Calculated properties

1. a single Ag adatom on Si(111), with one F on each top Si atom: DFT-PBEsol (remark: the same calculation in r2SCAN+rVV10 missed its lab check on metal adatoms; an idealized termination) Eb of the adatom relative to the free atom (negative = bound) -0.860 eV
2. Na adatom on bare TiN(100): RPBE (remark: the same calculation in r2SCAN+rVV10 missed its lab check on metal adatoms; the program warned about an electronic state) Eb of the adatom relative to the free atom (negative = bound) -0.436 eV
3. single Pd atom adsorbed on the H-passivated Ge(100)-2×1 surface with one H per dimer atom: rev-vdW-DF2 (remark: the same calculation in r2SCAN+rVV10 missed its lab check on metal adatoms; the adatom is metastable, as it's lower once it enters or rearranges the surface) Eb of the adatom relative to the free atom (negative = bound) -3.048 eV
4. single Co adatom on 3% biaxially tensile-strained Pt(111): RPBE (remark: the same calculation in r2SCAN+rVV10 missed its lab check on metal adatoms; the program warned about an electronic state) Eb of the adatom relative to the free atom (negative = bound) -3.669 eV
5. a single Re adatom on bare tetragonal W2N(001), of the β-Mo2N type: rev-vdW-DF2 (remark: the same calculation in r2SCAN+rVV10 missed its lab check on metal adatoms; the adatom is metastable, as it's lower once it enters or rearranges the surface; functionals disagree on its spin; the surface is metastable, as it has a lower form) Eb of the adatom relative to the free atom (negative = bound) -5.949 eV
6. adsorbed Ge monomer on the clean (001) surface of beta-Mo2N: RPBE (remark: not checked against measurements) Eb of the adatom relative to the free atom (negative = bound) -4.244 eV
7. adsorbed Au monomer on compressively strained Mo(110) (3%, biaxial): r2SCAN+rVV10 (remark: this method missed its lab check on metal adatoms) Eb of the adatom relative to the free atom (negative = bound) -4.109 eV
8. a single C adatom on Rh(100): RPBE (remark: not checked against measurements) Eb of the adatom relative to the free atom (negative = bound) -7.715 eV
9. tungsten adatom on titanium (0001): DFT-PBEsol (remark: the same calculation in r2SCAN+rVV10 missed its lab check on metal adatoms; the program warned about an electronic state; functionals disagree on its spin) Eb of the adatom relative to the free atom (negative = bound) -6.806 eV
10. Ga monomer on monolayer WSe2: DFT-PBEsol (remark: the same calculation in r2SCAN+rVV10 missed its lab check on metal adatoms) Eb of the adatom relative to the free atom (negative = bound) -1.103 eV
11. C adatom on bare InP(110): DFT-PBEsol (remark: not checked against measurements; the adatom is metastable, as it's lower once it enters or rearranges the surface) Eb of the adatom relative to the free atom (negative = bound) -5.046 eV
12. Zr monomer on monolayer MoTe2: DFT-PBEsol (remark: the same calculation in r2SCAN+rVV10 missed its lab check on metal adatoms; a closer site of lower spin may have been missed) Eb of the adatom relative to the free atom (negative = bound) -2.781 eV
13. single Ag adatom on the bare anatase TiO2(101) surface: rev-vdW-DF2 (remark: the same calculation in r2SCAN+rVV10 missed its lab check on metal adatoms) Eb of the adatom relative to the free atom (negative = bound) -0.966 eV
14. a single W adatom on Ru(0001) with Ti in a quarter of its top layer: DFT-PBEsol (remark: the same calculation in r2SCAN+rVV10 missed its lab check on metal adatoms; the added element's arrangement is assumed) Eb of the adatom relative to the free atom (negative = bound) -8.171 eV
15. a single Sn adatom on bare WC(0001), ending in W: r2SCAN+rVV10 (remark: this method missed its lab check on metal adatoms) Eb of the adatom relative to the free atom (negative = bound) -4.196 eV
16. P adatom on bare NiAl(110): r2SCAN+rVV10 (remark: not checked against measurements) Eb of the adatom relative to the free atom (negative = bound) -4.545 eV
17. yttrium adatom on aluminum (111): DFT-PBEsol (remark: the same calculation in r2SCAN+rVV10 missed its lab check on metal adatoms) Eb of the adatom relative to the free atom (negative = bound) -4.040 eV
18. chromium adatom on magnesium (0001): DFT-PBEsol (remark: the same calculation in r2SCAN+rVV10 missed its lab check on metal adatoms) Eb of the adatom relative to the free atom (negative = bound) -1.730 eV
19. a single W adatom on graphene under 1.5% of biaxial tension: rev-vdW-DF2 (remark: the same calculation in r2SCAN+rVV10 missed its lab check on metal adatoms; relaxed in another spin state, of nearly the same energy; functionals disagree on its spin) Eb of the adatom relative to the free atom (negative = bound) -0.940 eV
20. W monomer on Cu(111) with a quarter of the first-layer atoms replaced by Pt: RPBE (remark: the same calculation in r2SCAN+rVV10 missed its lab check on metal adatoms; the adatom is metastable, as it's lower once it enters or rearranges the surface; the added element's arrangement is assumed) Eb of the adatom relative to the free atom (negative = bound) -2.971 eV
21. individual osmium atom on a bare (0001)-oriented alpha-Al2O3 substrate: HSE06+D3(BJ)//r2SCAN+rVV10 (remark: the same calculation in r2SCAN+rVV10 missed its lab check on metal adatoms) Eb of the adatom relative to the free atom (negative = bound) -1.879 eV
22. a single Sn adatom on monolayer 1T-PtSe2: rev-vdW-DF2 (remark: the same calculation in r2SCAN+rVV10 missed its lab check on metal adatoms) Eb of the adatom relative to the free atom (negative = bound) -1.839 eV
23. a single Pd adatom on Zr(0001): DFT-PBEsol (remark: the same calculation in r2SCAN+rVV10 missed its lab check on metal adatoms) Eb of the adatom relative to the free atom (negative = bound) -5.388 eV
24. a single Ag adatom on monolayer MoS2 under 3% of biaxial tension: r2SCAN+rVV10 (remark: this method missed its lab check on metal adatoms) Eb of the adatom relative to the free atom (negative = bound) -0.931 eV